DFT results

SevenNet-l3i5 (machine-learned potential) predicts that V_B⁰ in rhombohedral Ba2PbB6O12 in R-3 (42-atom host supercell, chemical potentials taken from the elemental phases) has a formation energy of 8.80 eV.
SevenNet-0+D3(BJ) (machine-learned potential) predicts that V_Hf⁰ in trigonal Hf2PtS6 in P-3m1 (36-atom host supercell, chemical potentials taken from the elemental phases) has a formation energy of 7.98 eV.
r²SCAN+rVV10 predicts that a neutral Cu vacancy in TlCuMnSe2 in I-4m2 (25-atom cell, from the pure elements) (remark: not the ground state; doubtful: it includes the strain energy of another functional's geometry) has a formation energy of 0.10 eV.
vdW-DF2 gives a neutral Li vacancy in Li2HgHF6 in C2/m (30-atom cell, from the pure elements) (remark: doubtful: it includes the strain energy of another functional's geometry) a formation energy of 7.04 eV.
MACE-MPA-0 (machine-learned potential) gives a neutral H interstitial in Ga5AlSb6 in Pmm2 (24-atom cell, from the pure elements) a formation energy of 1.14 eV.
PET-OMat-S (machine-learned potential) predicts that V_Pt⁰ (next to 1 S and 5 Se) in monoclinic TaPt2S2Se4 in Cm (27-atom host supercell, chemical potentials taken from the elemental phases) (remark: doubtful: it includes the strain energy of another functional's geometry) has a formation energy of 1.75 eV.
DFT (r2SCAN) gives V_Au⁰ in cubic Ba3SrAu4 in Im-3m (32-atom host supercell, chemical potentials taken from the elemental phases) a formation energy of 1.31 eV.
SOGGA predicts that a neutral Y vacancy (11-fold site) in Y6Ga2Al in P-62m (27-atom cell, from the pure elements) (remark: doubtful: it includes the strain energy of another functional's geometry) has a formation energy of 2.25 eV.
DFT (LDA) predicts that a neutral P-on-As antisite in Al3PAsSb in C222 (72-atom cell, from the pure elements) (remark: doubtful: it includes the strain energy of another functional's geometry) has a formation energy of -0.14 eV.
PET-OMat-S (machine-learned potential) predicts that a neutral In vacancy in InAlS3 in P63/mmc (30-atom cell, from the pure elements) has a formation energy of 4.56 eV.
DFT-PBEsol gives V_Mo⁰ in tetragonal MoGeO4 in I4_1md (24-atom host supercell, chemical potentials taken from the elemental phases) a formation energy of 3.85 eV.
DFT-PBEsol gives Pt_Pd⁰ in cubic MgTiPtPd in F-43m (32-atom host supercell, chemical potentials taken from the elemental phases) a formation energy of -0.39 eV.
DFT (r2SCAN) predicts that V_P⁰ in rhombohedral Ba2PI in R-3m (28-atom host supercell, chemical potentials taken from the elemental phases) (remark: doubtful) has a formation energy of 3.65 eV.
DFT (LDA) predicts that Cu_Sc⁰ in monoclinic CaSc2Cu9 in C2/m (36-atom host supercell, chemical potentials taken from the elemental phases) (remark: doubtful: it includes the strain energy of another functional's geometry) has a formation energy of 1.18 eV.
DFT (LDA) predicts that a neutral Te vacancy (4-fold site) in BaMo6Te8 in R-3 (30-atom cell, from the pure elements) (remark: doubtful: it includes the strain energy of another functional's geometry) has a formation energy of 3.24 eV.
DFT (r2SCAN) gives V_N⁰ in trigonal Zr6CN2 in P-31m (27-atom host supercell, chemical potentials taken from the elemental phases) a formation energy of 4.39 eV.
PET-MAD-S 1.6 (machine-learned potential) predicts that V_Rh⁰ in tetragonal RhPtPd6 in P4/mmm (32-atom host supercell, chemical potentials taken from the elemental phases) has a formation energy of 1.13 eV.
r²SCAN+SOC predicts that V_Cu⁰ (next to 6 Cu and 6 Pt) in orthorhombic Pt7Cu5 in Pmm2 (supercell size: 36 atoms, chemical potential limit: Cu-rich) (remark: doubtful: it includes the strain energy of another functional's geometry) has a formation energy of 1.11 eV.
SevenNet-l3i5 (machine-learned potential) predicts that V_Cs⁰ (next to 2 H) in tetragonal Cs4TeHI in I4mm (35-atom host supercell, chemical potentials taken from the elemental phases) has a formation energy of 1.60 eV.
MACE-MPA-0 (machine-learned potential) gives V_Y⁰ (site 1 of 2) in monoclinic Y6ZnSe5 in C2/m (36-atom host supercell, chemical potentials taken from the elemental phases) a formation energy of 1.69 eV.
DFT-PBEsol predicts that Ar_i⁰ in orthorhombic Ba3Ga2Si2 in Immm (35-atom host supercell, chemical potentials taken from the elemental phases) has a formation energy of 2.20 eV.
DFT (LDA) gives C_i⁰ in orthorhombic AgCu7 in Cmmm (supercell size: 32 atoms, chemical potential limit: Cu-rich) (remark: doubtful: it includes the strain energy of another functional's geometry) a formation energy of 2.22 eV.
r²SCAN+SOC gives H_i⁰ in orthorhombic Mg2Ag3In in Cmmm (36-atom host supercell, chemical potentials taken from the elemental phases) (remark: doubtful: it includes the strain energy of another functional's geometry) a formation energy of 0.58 eV.
DFT (r2SCAN) gives a neutral Ni-on-Ir antisite (next to 10 Ir and 2 Ni) in Ir3Ni in Pmmm (32-atom cell, Ir-rich) a formation energy of 0.26 eV.
hybrid DFT (HSE06) predicts that a neutral O interstitial in Zr5Cu3 in P4/mmm (32-atom cell, Zr-rich) (remark: doubtful: it includes the strain energy of another functional's geometry) has a formation energy of -4.40 eV.
r²SCAN+SOC gives V_La⁰ in tetragonal CaLa6Te8 in I4/mmm (30-atom host supercell, chemical potentials taken from the elemental phases) (remark: doubtful: it includes the strain energy of another functional's geometry) a formation energy of 2.37 eV.
DFT-PBEsol predicts that V_Pd⁰ in tetragonal Hf4PdCu in P4/mmm (54-atom host supercell, chemical potentials taken from the elemental phases) has a formation energy of 2.28 eV.
r²SCAN+D3(BJ) predicts that Cu_In⁰ in monoclinic ScCu9In2 in C2/m (36-atom host supercell, chemical potentials taken from the elemental phases) has a formation energy of 0.70 eV.
DFT (r2SCAN) predicts that Li_i⁰ in hexagonal SrBi2O6 in P6_3/mcm (36-atom host supercell, chemical potentials taken from the elemental phases) has a formation energy of -2.55 eV.
DFT-PBEsol predicts that V_Se⁰ (site 2 of 2) in monoclinic Na2Al2SSe3 in C2 (48-atom host supercell, chemical potentials taken from the elemental phases) has a formation energy of 2.71 eV.
hybrid DFT (HSE06) gives V_Sn⁰ in rhombohedral TlSnCl3 (thallium tin trichloride) in R-3 (30-atom host supercell, chemical potentials taken from the elemental phases) (remark: doubtful: it includes the strain energy of another functional's geometry) a formation energy of 0.73 eV.
DFT-PBEsol gives Al_i⁰ in triclinic CdAl2S3Se in P1 (35-atom host supercell, chemical potentials taken from the elemental phases) a formation energy of 2.76 eV.